First-principles data

1. a-In-Ga-O (cation ratio In:Ga = 2:1), In atom (with a share of the trapped electrons; neighbours O at 2.19, 2.22, 2.28 and 2.42 Å; nearest metal Ga at 2.94 Å; 1.74 Å from the defect) at an O vacancy (charge 0; the missing O was bonded to 3 In; nearest metals In at 1.7 Å, In at 2.0 Å, In at 2.2 Å, In at 3.2 Å and In at 3.3 Å): LAK on r2SCAN geometries (remark: such values missed their lab check, which had only other elements; a learned potential made the glass) quadrupole coupling constant C_Q of ¹¹⁵In -245 MHz, EFG asymmetry parameter η 0.65
2. MgO (magnesium oxide) (Fm-3m), Ga at the Mg position neighboring a Mg vacancy (Ga_Mg–V_Mg), most stable geometry for each charge state: hybrid DFT (HSE06) (remark: not checked against measurements) relaxation volume ΔV_rel of the -1 charge state, Fermi energy at the valence band edge 0.6 Å^3, relaxation volume at charge -1, Fermi level at the bottom of the conduction band -9.7 Å^3, lower bound over defect orientations of the formation energy change per unit tensile biaxial strain in the (001) plane, charge -1, Fermi level at VBM -15 meV/%, maximum dE_f/dε over defect orientations for biaxial tensile strain in the (001) plane, q = -1, E_F at the VBM 2 meV/%, minimum ∂E_form/∂ε over orientations, uniaxial tension along [110] with lateral relaxation, charge state -1, Fermi level at E_v -7 meV/%, upper limit over orientations of the formation energy vs. tensile strain slope, uniaxial stress along [110], charge -1, Fermi energy at the valence band edge 9 meV/%
3. 1,3-dimethylimidazol-2-ylidene adsorbed on TiN(111), with a full layer of O in the places of the next N, and H on one O in three, coverage 1.08 per nm², reacted: C5H9N2 (with H from the surface, unbound): r2SCAN+rVV10 (remark: an idealized termination) nonlocal correlation contribution to the adsorption energy (dispersion) -0.53 eV
4. bixbyite indium oxide, native O interstitial neighboring a native O interstitial (Oᵢ–Oᵢ), charge -2, C1 symmetry, local vibrational mode: the 3rd highest of 5: DFT (r2SCAN) (remark: its lab check passed, but had no case like this) harmonic isotopic frequency shift on replacing ¹⁶O with ¹⁸O at both O sites of the defect -5.0 cm-1, change in harmonic vibrational wavenumber when one ¹⁶O located 2.55 Å from the defect's oxygen is replaced by ¹⁸O -3.5 cm-1
5. m-hafnium oxide, Se at the O position (Se_O), q = +1, S = 1/2, 3-fold coordinated O site with a mean Hf–O distance of 2.08 Å, approximate C1 symmetry: PBEsol on HSE06 geometries (remark: this charge is never the stable one) net unpaired spin on all hafnium atoms combined 0.06 electrons, net unpaired spin on all oxygen atoms combined 0.46 electrons, net unpaired spin on all selenium atoms combined 0.48 electrons
6. hydroxylated α-Al2O3(0001), with 15.3 bridging OH per nm², band of the symmetric Si-C stretch of CH3 bonded to Si (one mode per cell) at the reacting site before the step O-SiMe3* + AlMe3 → O-AlMe2* + SiMe4 (earlier: SiMe3(NMe2) binds at O-H and loses NMe2 as HNMe2), 1.4 nm² cell: r2SCAN+rVV10 d_avg of the bonds involved in the stretching mode 1.882 Å, Cartesian interatomic force constant along the bond 13.7 eV/Å², proportion of the band due to the named motion 61 %
7. GaAl₇N₈ (Cm), Sr at the Ga position (Sr_Ga), ordered phase of the alloy: hybrid DFT (HSE06) (remark: a lower state may be missing; not checked against measurements) E_ZPL (electron capture, initial charge 0) 3.88 eV, E_rel (e⁻ capture at q = 0) 0.82 eV, mean energy of the phonons coupled to electron capture by a center of charge 0 73 meV, lower limit of the Huang-Rhys parameter for electron capture at q = 0 11.2, configuration-coordinate crossing-point barrier for electron capture by the 0 charge state 2.86 eV, emission peak energy for radiative electron capture in charge state 0 3.06 eV
8. C interstitial near the interface of SiO₂ on the (0001) and (000-1) faces of 4H-SiC, model 3, 1.3 Å inside the a-SiO₂ layer from interface 1, the (0001) Si face of 4H-SiC, (1 O, 1 Si) bonding in the +2 charge state, (1 O, 2 Si) in the -2 charge state: DFT (r2SCAN) (remark: one site in one model; includes a wider rearrangement of the stack; the same calculation in HSE06 missed its lab check) thermodynamic charge-state transition energy (+1/0) measured from the valence band top of 4H-SiC 0.06 eV, thermodynamic charge-state transition energy (0/-1) measured from the valence band top of 4H-SiC 2.45 eV
9. rhombohedral BaTiO3 (R3m), Se on O's site: r2SCAN with HSE06 band edges (remark: the host's gap is unsure) transition level ε(2+/4+) measured from the VBM 1.28 eV, transition level ε(2+/4+) measured down from the CBM 2.67 eV, transition level ε(0/2+) measured from the VBM 1.58 eV, transition level ε(0/2+) measured down from the CBM 2.38 eV
10. ZrO₂ in space group Pca2₁ (No. 29), (011) orientation, +1% biaxial strain, uniform P reversal, +P → tetragonal → -P: DFT (r2SCAN) (remark: the same calculation in r2SCAN+rVV10 missed its lab check; real films switch at far lower fields) homogeneous-switching coercive field from the path's steepest slope, forward 9.9 MV/cm, ideal coercive field from the steepest point of the switching energy profile, backward 10.1 MV/cm
11. bare zinc-blende ZnS(110), N atom (bonded to 2 C, and to Zn of the surface) of intact adsorbed pyridine, coverage 0.82 per nm²: HSE06 ΔSCF on r2SCAN+rVV10 geometries (remark: not checked against measurements; less sure, as electrons probably drifted into a level that the hole pulls down) N 1s chemical shift relative to N bonded to 2 C in gas-phase C5H5N 0.70 eV
12. anatase (titanium dioxide), N at the O position neighboring Y at the Ti position (N_O–Y_Ti), most stable geometry for each charge state: DD-r2SCAN (remark: the pair may not be bound; not checked against measurements) relaxation volume ΔV_rel of the -2 charge state, Fermi energy at the valence band edge 18.7 Å^3, relaxation volume at charge -2, Fermi level at the bottom of the conduction band 19.1 Å^3, gradient of formation energy against tensile biaxial strain, (001) plane, charge -2, p-type limit (E_F at VBM) -273 meV/%, minimum ∂E_form/∂ε over orientations, uniaxial tension along [100] with lateral relaxation, charge state -2, Fermi level at E_v -127 meV/%, upper limit over orientations of the formation energy vs. tensile strain slope, uniaxial stress along [100], charge -2, Fermi energy at the valence band edge -92 meV/%
13. Rh-doped Σ13 (431)[-111] symmetric tilt grain boundary in bcc Mo, 1 solute atom per 1.01 nm²: DFT (PBEsol) (remark: the same calculation in r2SCAN missed its lab check) energy change on moving the solute from a substitutional site in bulk Mo to the most stable segregation site -0.95 eV
14. Ga₃AlP₄ (P-43m), Cr interstitial (Crᵢ), ordered phase of the alloy: r2SCAN with HSE06 band edges (remark: a lower state may be missing; less sure for a partly filled d or f shell; a charge may not be stable) transition level ε(+/2+) measured from the VBM 0.15 eV, transition level ε(+/2+) measured down from the CBM 2.13 eV
15. ZB indium phosphide, Mg at the In position neighboring P on the In site (Mg_In–P_In), charge 0, C1 symmetry, local vibrational mode: the 2nd highest of 12 found about its light atoms: HSE06 at r2SCAN's lattice (remark: further local modes may be missing) harmonic vibrational frequency (64-site supercell, single k-point) 376 cm-1
16. free-standing (100) slab of polar orthorhombic (Pca21) HfO₂ with 6 cation layers, polar axis c, 1×2 cell, bare, doped with 1 Ta for Hf and 1 N for O per 51 Å² cell, dopants in the middle layers: r2SCAN+rVV10 (remark: not checked against measurements; the doped film is only metastable) mean CN_eff(Ta) 5.5, mean Ta–ligand bond length 2.003 Å, avg. Ta partial charge (Bader) 2.85 e, mean cation-only coordination number of N 4, mean N–ligand bond length 2.160 Å, avg. N partial charge (Bader) -1.62 e
17. amorphous Ga-Zn oxide (Ga:Zn = 1:1), Ga atom (neighbours O at 1.81, 1.88, 1.89, 2.04 and 2.08 Å; nearest metal Ga at 2.87 Å; 4.92 Å from the defect) at an O vacancy holding one H (charge 0; as H on metal; the missing O was bonded to 2 Ga and 1 Zn; nearest metals Ga at 1.7 Å, Ga at 1.9 Å, Zn at 2.3 Å, Zn at 3.0 Å and Zn at 3.3 Å): DFT (r2SCAN) (remark: a learned potential made the glass; it may ionize in a larger cell; this form is never the stable one in HSE06) N_s↑ − N_s↓ in the atom's PAW sphere 0.009 electrons, n_p↑ − n_p↓ within the atomic PAW sphere 0.006 electrons, n_d↑ − n_d↓ in the atom's PAW sphere 0.001 electrons
18. F-covered Nb(110) at a coverage of 13.0 F atoms/nm², starting from the clean surface, removal of one surface atom as NbF3(g), 0.92 nm^2 surface supercell: rev-vdW-DF2//r2SCAN+rVV10 (remark: not checked against measurements; an upper bound) removal energy at the easiest site found, with any ligands taken from the surface 7.46 eV
19. single interstitial Ge atom in a-W₂C, seeded in the largest open-volume sites and relaxed, site-averaged: DFT (r2SCAN) (remark: this method missed its lab check; a learned potential made the glass; an estimate, as the glass settled further at some sites; single hops understate the barrier to diffusion) E_sol(TS) of the lowest-barrier hop, ref. bulk Ge 3.44 eV
20. the reaction SiCl(CH3)3* → SiCl(CH3)2* + CH3* on Ni(111): harmonic transition-state theory on RPBE//rev-vdW-DF2 (remark: a lower path, on which other bonds change too, may exist; the reactant is unbound in this method, so this means little) log10 k_fwd (s⁻¹) at 200 °C -7.8, log10 k_fwd (s⁻¹) at 300 °C -4.5, log10 k_fwd (s⁻¹) at 400 °C -2.2
21. Si(111):H (1 H per top Si) after H → Br exchange at 7.8 sites/nm², recoil ejection of SiBr from the surface, SiBr group with 3 Si–Si bonds to the solid and its Si at 2.23 Å below the outermost atom, launched as a whole along the outward normal, 1.15 nm² surface cell, T = 0 K: r2SCAN+rVV10 on r2SCAN geometries (remark: the same calculation in r2SCAN missed its lab check on differences between elements' cohesive energies) unrelaxed removal energy of neutral SiBr (all atoms fixed) 6.40 eV
22. non-crystalline SiO₂ with 2.1 O–Si(CH3)3 and 2.1 OH per nm², recoil ejection of Si(CH3)3 from the surface, surface-normal impulse toward the vacuum on all of Si(CH₃)₃, linked to the slab by 1 Si–O bond, its Si located 2.09 Å below the uppermost atom, 1.45 nm² cell at 0 K: r2SCAN molecular dynamics (remark: not checked against measurements; a learned potential made the glass) estimated asymptotic outward kinetic energy of Si(CH₃)₃ for an initial recoil energy of 11.59 eV 0.33 eV, estimated asymptotic outward kinetic energy of Si(CH₃)₃ for an initial recoil energy of 11.74 eV 0.58 eV
23. a-Ga-Zn-O (cation ratio Ga:Zn = 5:1), Ga atom (bonded to 4 O; to 5 O without the defect; 2.04 Å from the defect) at an O vacancy holding two H (charge +2; as one H on metal and a hydroxyl; the missing O was bonded to 3 Ga; nearest metals Ga at 1.9 Å, Ga at 2.0 Å, Ga at 2.1 Å, Zn at 3.0 Å and Ga at 3.1 Å): LAK on r2SCAN geometries (remark: such values missed their lab check; a learned potential made the glass) nuclear quadrupole coupling constant C_Q of ⁷¹Ga -21.7 MHz
24. loss of one H atom from adsorbed CH₃CH₂I to the Rh(111) surface, leaving CH₂CH₂I* and H*, at a PF₃ precoverage of 3.0 per nm², cell cross-section 1.01 nm^2: r2SCAN+rVV10//rev-vdW-DF2 (remark: the same calculation in rev-vdW-DF2 missed its lab check on clean surfaces' barriers; any barrier to entering the layer is left out; the slab's lower magnetic state isn't used; further bonds break past the saddle) transition-state energy relative to the gas-phase reactant -0.81 eV